{"compound": "oxygen vacancy in amorphous In–Ga–Zn–O (In:Ga:Zn = 1:1:2)", "system": "independent structural model 6 with 162 atoms", "method": "DD-PBE0", "remark": "a learned potential made the glass; not checked against measurements", "long-range Em from the lowest-energy site in the +2 charge state [eV]": 1.19}
{"compound": "formation of CO* and OH* from COOH* on (10-11)-oriented hexagonal MoSi2 with a terminating Si layer", "method": "r2SCAN+rVV10//rev-vdW-DF2", "remark": "not checked against measurements; the surface itself rearranges", "reaction energy at infinite separation of the adsorbed species [eV]": -0.99}
{"compound": "product complex of the gas-phase silylation Ni(CH2CHCH2)Cp + Si2H6 → Ni(SiH3)Cp + SiH3CH2CHCH2", "system": "singlet spin state", "method": "PBE0-D3(BJ)//ωB97X-D3(BJ)", "remark": "not checked against measurements", "enthalpy minus the summed enthalpies of the isolated reactants, all at 298 K [kJ/mol]": -63.5}
{"compound": "gas-phase dissociative ionization e⁻ + InCl3(NCMe) → InCl3⁺ + MeCN + 2 e⁻", "system": "NCMe: acetonitrile", "method": "r2SCAN-D4//ωB97X-D3(BJ)", "remark": "not checked against measurements", "thermochemical reaction threshold ΔE(0 K) [eV]": 11.72}
{"compound": "antiperovskite AlCSc3", "space_group": "Pm-3m, #221", "system": "geometry optimized at the r²SCAN level", "method": "HSE06 + Boltzmann transport with a constant relaxation time", "remark": "the same calculation in r2SCAN missed its lab check on Hall coefficients for a constant mean free path; its Fermi surface is small, so slight doping could change this greatly", "ordinary low-field Hall coefficient RH at 295 K (negative for electrons) [×10⁻¹⁰ m³/C]": -127}
{"compound": "amorphous InGaZnO4 generated with a cooling rate of 3 K/ps", "system": "Ga atom (neighbours O at 1.80, 1.84 and 1.91 Å; H at 1.59 Å; nearest metal Ga at 3.02 Å; 1.59 Å from the defect) at an O vacancy holding one H (charge -1; as H on metal; the missing O was bonded to 2 Ga and 2 Zn; nearest metals Zn at 1.3 Å, Zn at 1.6 Å, Ga at 2.3 Å, In at 2.8 Å and Ga at 3.2 Å)", "method": "r2SCAN ΔSCF", "remark": "not checked against measurements; a learned potential made the glass; it may ionize in a larger cell; metals trap two of the electrons, and in HSE06 such forms are almost never as stable as charge +1; without the cell's charged background, about 0.2 eV higher per unit of positive charge", "ΔBE(Ga 2p) relative to the Ga mean in the defect-free film [eV]": -0.34}
{"compound": "HfCl4 adsorbed on bare Si(100), with buckled dimers (p(2×2))", "system": "coverage 0.85 per nm², intact", "method": "ωB97M-V//r2SCAN+rVV10", "remark": "the same calculation in r2SCAN+rVV10 missed its lab check; at best metastable, as a reacted form is lower in r2SCAN+rVV10", "adsorption energy (negative if bound) [eV]": -1.80}
{"compound": "H-terminated Ge(100)-(2×1) (one H per dimer atom)", "system": "band of the symmetric C-H stretch of CH3 bonded to N (6 modes per cell) at the reacting site after the step Ge-H* + Hf(NMe2)4 → Ge-Hf(NMe2)3* + HNMe2, lateral cell size 1.3 nm²", "method": "r2SCAN+rVV10", "remark": "the product may have lower forms", "harmonic vibrational frequency of the band's lowest mode [cm-1]": 2914, "harmonic vibrational frequency of the band's highest mode [cm-1]": 2949, "band position in the harmonic approximation with the electric vector perpendicular to the surface [cm-1]": 2946, "harmonic IR band position for light polarized parallel to the surface [cm-1]": 2939}
{"compound": "formation of the BH(CO)⁺/H⁻ ion pair in electron collisions with free BH2(CO) molecules", "method": "PBE0-D3(BJ)//ωB97X-D3(BJ)", "remark": "not checked against measurements", "thermochemical reaction threshold ΔE(0 K) [eV]": 12.51}
{"compound": "unpassivated Si(100) with a p(2×2) asymmetric-dimer structure compared to a-Al2O3 with 7.2 OH sites per square nanometer", "system": "initial uptake of BCl3 with no inhibitor, precursor supplied at 10 Pa", "method": "transition-state theory on r2SCAN+rVV10 (no better than guessing on published processes)", "remark": "this method missed its lab check on sticking probabilities; first steps on ideal surfaces, not a film's selectivity; one patch of a glass that a learned potential made; the limits are for a further step that takes 1 s or no time; the slab has a lower form; this approach missed its lab check on selectivity; uptake on bare Si may be too high", "lower bound of the common logarithm of the bare Si to Al2O3 uptake-rate ratio at T = 500 °C": -1.4, "lower bound of the common logarithm of the bare Si to Al2O3 uptake-rate ratio at T = 600 °C": -3.0, "upper limit of log10 selectivity (ratio of uptake rates) for bare Si over Al2O3 at 500 °C": 0.0, "upper limit of log10 selectivity (ratio of uptake rates) for bare Si over Al2O3 at 600 °C": 0.0}
{"compound": "O interstitial near the amorphous HfO2/amorphous In3GaZn2O8 interface", "system": "z = 5.9 Å into a-HfO2 (z = 0 at interface 1), bonding neighbors: q = +2, 2 Hf + 1 O, and q = -2, 3 Hf", "method": "TASK", "remark": "one site in one model; shallow levels aren't counted; includes a wider rearrangement of the stack; the defect moves or rebonds away from this site", "stable charge state at the VBM of amorphous In3GaZn2O8 [e]": 0.00, "stable charge state at the CBM of amorphous In3GaZn2O8 [e]": -2}
{"compound": "the reaction BC* → B* + C* on Si-terminated CoSi2(111)", "method": "RPBE//rev-vdW-DF2", "remark": "not checked against measurements; the surface itself rearranges", "reaction energy at infinite separation of the adsorbed species [eV]": 1.06}
{"compound": "interstitial B at the RuAl(110)/Ta-terminated WC-type TaN(0001) interface", "system": "Γ = 1/1.51 atoms/nm², 6:10 interface supercell, twisted by 24.7°, TaN lattice strained 1.6% and -0.5%", "method": "r2SCAN", "remark": "this method missed its lab check; an idealized interface, with no sites tried inside the TaN; its electronic state is unsure; the host has moments that may be an artifact; the conductor would break within itself first", "Rice-Wang change in cleavage work per impurity atom (negative when embrittling), impurity left on the RuAl side of the cleaved interface [eV]": -0.36, "segregation-induced change in W_sep per unit area (solute staying on the RuAl fracture surface) [J/m2]": -0.04}
{"compound": "bare Ru(0001)", "system": "HfI4 adsorbed on a full inhibitor layer of trimethoxy(propyl)silane (bound by Si(nPr)(OMe)3 → SiC6H15O3* + ½ H2; 1.9 per nm²), less one molecule per cell,, 1.57 nm² cell, gas at 10 Pa", "method": "transition-state theory on rev-vdW-DF2//r2SCAN+rVV10", "remark": "not checked against measurements; with estimated vibrations", "log10 of the equilibrium fractional coverage of the molecular (non-dissociated) precursor state at 250 °C, ignoring its reactions": 0.0}
{"compound": "[Zn(HO2)(H2O)5]+ (solvent: water)", "system": "octahedral, singlet, ligand bound by 1 O, protonated at O; ligand, in any protonation state: peroxide", "method": "B3LYP-D4/C-PCM with no outer waters", "largest harmonic vibrational wave number ν̃ [cm-1]": 3831}
{"compound": "baddeleyite-type hafnium(IV) oxide", "system": "Hf-site Si complexed with interstitial F (Si_Hf–F_i), charge -1, atom: F with 1 Si at 1.54 Å, part of the defect", "method": "PBEsol ΔSCF on r2SCAN geometries", "remark": "such values missed their lab check, which had only other elements", "F 1s core-level shift with respect to F_O in the +1 charge state [eV]": -0.75}